DFT results

1. the gas-phase reaction Si(CH3)3(N(CH3)2) + SiH(NH2)3 → SiH(CH3)3 + Si(NH2)3(N(CH3)2), second reactant: a molecular model of a hydride on nitride; surface modeled: silicon nitride: transition-state theory with Eckart tunneling on ωB97M-V//ωB97X-D3(BJ) (remark: not checked against measurements) log₁₀ reaction probability per collision (100 °C, high-pressure limit) -21.9, log₁₀ reaction probability per collision (200 °C, high-pressure limit) -18.9, log₁₀ reaction probability per collision (300 °C, high-pressure limit) -17.0, log₁₀ reaction probability per collision (400 °C, high-pressure limit) -15.6
2. vapor-phase ligand metathesis of MoO$_2$Cl$_2$ with SiH$_2$I$_2$ giving MoO$_2$ClI and SiH$_2$ClI: transition-state theory with Eckart tunneling on ωB97M-V//ωB97X-D3(BJ) (remark: not checked against measurements) log₁₀ reaction probability per collision (100 °C, high-pressure limit) -19.2, log₁₀ reaction probability per collision (200 °C, high-pressure limit) -16.4, log₁₀ reaction probability per collision (300 °C, high-pressure limit) -14.5, log₁₀ reaction probability per collision (400 °C, high-pressure limit) -13.2
3. the gas-phase ligand exchange Cu(iPr-amd) + BH3 → CuH + BH2N(C(CH3)(NCH(CH3)2))(CH(CH3)2), iPr-amd: N,N'-diisopropylacetamidinate: transition-state theory with Eckart tunneling on ωB97M-V//ωB97X-D3(BJ) (remark: not checked against measurements; in ωB97M-V at 300 °C it's limited by collisions, so only an upper bound; overstated, as the saddle lies below the reactants; the pair may be trapped as a complex) log₁₀ reaction probability per collision (100 °C, high-pressure limit) 0.0, log₁₀ reaction probability per collision (200 °C, high-pressure limit) 0.0, log₁₀ reaction probability per collision (300 °C, high-pressure limit) 0.0, log₁₀ reaction probability per collision (400 °C, high-pressure limit) 0.0
4. the gas-phase oxidative addition Ru(CO)4 + HCl → RuHCl(CO)4: transition-state theory with Eckart tunneling on ωB97M-V//ωB97X-D3(BJ) (remark: this method missed its lab check on rates; part of the path wasn't followed, so the barrier may be higher; overstated, as the saddle lies below the reactants; may be far slower at low pressure) log₁₀ reaction probability per collision (100 °C, high-pressure limit) -1.7, log₁₀ reaction probability per collision (200 °C, high-pressure limit) -2.2, log₁₀ reaction probability per collision (300 °C, high-pressure limit) -2.6, log₁₀ reaction probability per collision (400 °C, high-pressure limit) -2.8
5. clean copper (111) surface, reaction SiH2I2 → SiH2I* + I*, supercell area 0.88 nm², p$_{gas}$ = 10 Pa: transition-state theory on rev-vdW-DF2//r2SCAN+rVV10 (remark: this method missed its lab check on sticking probabilities; an upper limit; no saddle was found) log10 of the reactive uptake coefficient at 250 °C 0.0
6. vapor-phase ligand metathesis of MoF$_6$ with SiH$_2$Cl$_2$ giving MoClF$_5$ and SiH$_2$ClF: transition-state theory with Eckart tunneling on ωB97M-V//ωB97X-D3(BJ) (remark: not checked against measurements) log₁₀ reaction probability per collision (100 °C, high-pressure limit) -20.0, log₁₀ reaction probability per collision (200 °C, high-pressure limit) -17.0, log₁₀ reaction probability per collision (300 °C, high-pressure limit) -14.9, log₁₀ reaction probability per collision (400 °C, high-pressure limit) -13.5
7. bare TiN(100), reaction RuO4 → RuO3* + O* at a full inhibitor layer of benzenethiol (bound by PhSH → C6H5S* + ½ H2; 2.8 per nm²), less one molecule per cell,, 1.78 nm² cell, gas at 10 Pa: transition-state theory on rev-vdW-DF2//r2SCAN+rVV10 (remark: not checked against measurements; from a constrained structure, not a true saddle; the inhibitors move aside, over an unknown barrier; with estimated vibrations) log10 of the reactive uptake coefficient at 250 °C 0.0
8. the gas-phase reaction H2O + cyclo[OSiH2OSiH2OSiH2] → HOSiH2OSiH2OSiH2OH, second reactant: a molecular model of a siloxane ring of three Si; surface modeled: silica: transition-state theory with Eckart tunneling on ωB97M-V//ωB97X-D3(BJ) (remark: not checked against measurements) log₁₀ reaction probability per collision (100 °C, high-pressure limit) -18.4, log₁₀ reaction probability per collision (200 °C, high-pressure limit) -15.3, log₁₀ reaction probability per collision (300 °C, high-pressure limit) -13.3, log₁₀ reaction probability per collision (400 °C, high-pressure limit) -11.8
9. RhCl3 + SiH3 → RhCl2 + SiH3Cl (abstraction, gas phase): transition-state theory with Eckart tunneling on ωB97M-V//ωB97X-D3(BJ) (remark: not checked against measurements; in ωB97M-V at 300 °C it's limited by collisions, so only an upper bound; a ground state's spin is unsure; needs a change of spin, so may be far slower; overstated, as the saddle lies below the reactants) log10 of the reaction probability per collision (100 °C, doublet path, high-pressure limit) 0.0, log10 of the reaction probability per collision (200 °C, doublet path, high-pressure limit) 0.0, log10 of the reaction probability per collision (300 °C, doublet path, high-pressure limit) 0.0, log10 of the reaction probability per collision (400 °C, doublet path, high-pressure limit) 0.0
10. the gas-phase abstraction SiH3N(CH3)2 + NH2 → SiH2N(CH3)2 + NH3: transition-state theory with Eckart tunneling on ωB97M-V//ωB97X-D3(BJ) log₁₀ reaction probability per collision (100 °C, high-pressure limit) -5.9, log₁₀ reaction probability per collision (200 °C, high-pressure limit) -5.5, log₁₀ reaction probability per collision (300 °C, high-pressure limit) -5.2, log₁₀ reaction probability per collision (400 °C, high-pressure limit) -5.0
11. a-TiO$_2$ with a surface OH coverage of 4.1 per nm², reaction [C2H5O]* + Hf(NMe2)4 → NMe2* + [C2H5O]Hf(NMe2)3 (Hf(NMe2)4 = tetrakis(dimethylamido)hafnium) at a full inhibitor layer of ethanol (bound by EtOH + OH* → C2H5O* + H2O; 4.1 per nm²), supercell area 1.46 nm², p$_{gas}$ = 10 Pa: transition-state theory on r2SCAN+rVV10 (remark: not checked against measurements; no saddle was found; one patch of a glass that a learned potential made; the products lie above the transition state; with estimated vibrations) log10 of the reactive uptake coefficient at 250 °C -0.3
12. gas-phase abstraction Rh(Me-amd)(CO)2 + OH → Rh(CH3NC(CH2)NCH3)(CO)2 + H2O, Me-amd: N,N'-dimethylacetamidinate: transition-state theory with Eckart tunneling on ωB97M-V//ωB97X-D3(BJ) (remark: not checked against measurements; overstated, as the saddle lies below the reactants) log₁₀ reaction probability per collision (100 °C, high-pressure limit) -1.8, log₁₀ reaction probability per collision (200 °C, high-pressure limit) -2.6, log₁₀ reaction probability per collision (300 °C, high-pressure limit) -3.1, log₁₀ reaction probability per collision (400 °C, high-pressure limit) -3.4
13. gas-phase abstraction reaction of H atoms with IrH(CO)$_4$ to give Ir(CO)$_4$ and H$_2$: transition-state theory with Eckart tunneling on ωB97M-V//ωB97X-D3(BJ) (remark: not checked against measurements; strong spin-orbit coupling is left out) log₁₀ reaction probability per collision (100 °C, high-pressure limit) -2.7, log₁₀ reaction probability per collision (200 °C, high-pressure limit) -2.5, log₁₀ reaction probability per collision (300 °C, high-pressure limit) -2.3, log₁₀ reaction probability per collision (400 °C, high-pressure limit) -2.2
14. gas-phase ligand exchange Ti(N(CH3)2)4 + Al(CH3)3 → Ti(N(CH3)2)3(CH3) + Al(N(CH3)2)(CH3)2: transition-state theory with Eckart tunneling on ωB97M-V//ωB97X-D3(BJ) (remark: not checked against measurements; overstated, as the saddle lies below the reactants) log₁₀ reaction probability per collision (100 °C, high-pressure limit) -7.0, log₁₀ reaction probability per collision (200 °C, high-pressure limit) -6.9, log₁₀ reaction probability per collision (300 °C, high-pressure limit) -6.8, log₁₀ reaction probability per collision (400 °C, high-pressure limit) -6.6
15. vapor-phase ligand metathesis of Ir(CH$_2$CHCH$_2$)(CO)$_3$ with SiH$_2$Cl$_2$ giving IrCl(CO)$_3$ and SiH$_2$ClCH$_2$CHCH$_2$: transition-state theory with Eckart tunneling on ωB97M-V//ωB97X-D3(BJ) (remark: not checked against measurements; part of the path wasn't followed, so the barrier may be higher) log₁₀ reaction probability per collision (100 °C, high-pressure limit) -20.9, log₁₀ reaction probability per collision (200 °C, high-pressure limit) -17.7, log₁₀ reaction probability per collision (300 °C, high-pressure limit) -15.7, log₁₀ reaction probability per collision (400 °C, high-pressure limit) -14.2
16. a-Ta$_2$O$_5$ with a surface OH coverage of 4.7 per nm², reaction [C4H9S]* + MoCl5 → Cl* + [C4H9S]MoCl4 at a full inhibitor layer of butanethiol (bound by BuSH + OH* → C4H9S* + H2O; 3.1 per nm²), supercell area 1.27 nm², p$_{gas}$ = 10 Pa: transition-state theory on rev-vdW-DF2//r2SCAN+rVV10 (remark: not checked against measurements; a higher saddle may lie on the way; from a constrained structure, not a true saddle; one patch of a glass that a learned potential made; other bonds change too; the products lie above the transition state; the slab has a lower form; with estimated vibrations) log10 of the reactive uptake coefficient at 400 °C 0.0